Simulation summary

HISS gives an O vacancy in the near-interface region of SiO<sub>2</sub> on polar-face Al<sub>0.25</sub>Ga<sub>0.75</sub>N (1.1 Å into the amorphous SiO2 from interface 2, the N face, (000-1), of Al0.25Ga0.75N against SiO2, total charge 0, reaction: Si-Si + H2 → Si-H + H-Si) (remark: one path at one site in one model; not checked against measurements) an energy barrier from the initial state to the transition state of 2.63 eV, an E<sub>a</sub>,rev of 2.07 eV and a reaction energy (negative = exothermic) of 0.57 eV. r2SCAN+rVV10 gives a vacant O site near the interface of (001)-oriented monoclinic HfO<sub>2</sub> on amorphous SiO<sub>2</sub> (6.0 Å into the amorphous SiO2 from interface 1, total charge 0, reaction: Si-Si + HF → Si-F + H-Si) (remark: one path at one site in one model; not checked against measurements) an energy barrier from the initial state to the transition state of 1.71 eV, an E<sub>a</sub>,rev of 2.86 eV and a reaction energy (negative = exothermic) of -1.15 eV. HSE predicts that an interfacial Ge dangling bond (Si₂Ge back-bonds) at SiO<sub>2</sub> on unstrained Si<sub>0.5</sub>Ge<sub>0.5</sub>(001) (0.5 Å into the Si0.5Ge0.5 from interface 2, total charge 0, reaction: Ge• + HF → Ge-F + H) (remark: one path at one site in one model; the released atom ends up bonded, not free; not checked against measurements) has an energy barrier from the initial state to the transition state of 1.16 eV, an E<sub>a</sub>,rev of 1.15 eV and a reaction energy (negative = exothermic) of 0.01 eV. r2SCAN+rVV10 gives an O vacancy near the polar 4H-SiC/SiO<sub>2</sub> interfaces (model 3) (0.6 Å into the amorphous SiO2 from interface 2, the C face, (000-1), of 4H-SiC against SiO2, total charge 0, reaction: Si-C + H2O → Si-OH + H-C) (remark: one path at one site in one model; the bonds that change differ from those named; may include a change elsewhere in the stack; not checked against measurements) an energy barrier from the initial state to the transition state of 3.01 eV, an E<sub>a</sub>,rev of 3.15 eV and a reaction energy (negative = exothermic) of -0.14 eV. RPBE predicts that O-vacancy defect near the interface between SiO<sub>2</sub> and Si(001) (0.0 Å into the Si from interface 1, total charge 0, reaction: Si-Si + NH3 → Si-NH2 + H-Si) (remark: one path at one site in one model; the bonds that change differ from those named; may include a change elsewhere in the stack; more than one step, with one saddle converged; not checked against measurements) has an energy barrier from the initial state to the transition state of 2.02 eV and an E<sub>a</sub>,rev of 1.26 eV. r²SCAN predicts that an unsaturated As bond with As, Ga and In back-bonds, one each, near the interface of Al<sub>2</sub>O<sub>3</sub> on As-terminated In<sub>0.5</sub>Ga<sub>0.5</sub>As(001) (1.3 Å into the In0.5Ga0.5As from interface 1, the upper As-terminated (001) face of In0.5Ga0.5As against Al2O3, total charge -1, reaction: As-H + H in a bond of the channel → bare As + H2) (remark: one path at one site in one model; an end point may not be fully relaxed; may include a change elsewhere in the stack; the path dips below its start; the reactants have a lower arrangement; not checked against measurements) has an energy barrier from the initial state to the transition state of 0.49 eV. HSE gives an oxygen vacancy near the a-Al<sub>2</sub>O<sub>3</sub>/β-Ga<sub>2</sub>O<sub>3</sub>(-201) interface (3.1 Å into the amorphous Al2O3 from interface 1, total charge +2, reaction: H in the O vacancy + H on a nearby anion → the vacancy + H2) (remark: one path at one site in one model; not checked against measurements) an energy barrier from the initial state to the transition state of 0.17 eV, an E<sub>a</sub>,rev of 0.22 eV and a reaction energy (negative = exothermic) of -0.06 eV. RPBE predicts that germanium dangling bond with two Ge neighbors and one O neighbor, near the interface between Ge(001) and Al<sub>2</sub>O<sub>3</sub> (0.3 Å into the Ge from interface 2, the lower (001) face of Ge against Al2O3, total charge 0, reaction: Ge-H + HF → Ge-F + H2) (remark: one path at one site in one model; the reactants have a lower arrangement; not checked against measurements) has an energy barrier from the initial state to the transition state of 1.18 eV.